| compound | space group | system | functional | calculated band gap [eV] |
|---|---|---|---|---|
| LiNa2CuSe2 | P-6m2 | +1% biaxial strain in the (0001) plane | PBEsol0 | 2.14 |
| ordered Hg0.2Mg0.8S0.6Se0.4 | R3m | - | HSE06 | 1.81 |
| vanadium tungsten oxide (VWO5) | Pmc2_1 | - | r²SCAN | 0.00 |
| In2AlP2Sb | Imm2 | -1% [001] uniaxial strain | PBE0@PBE | 1.64 |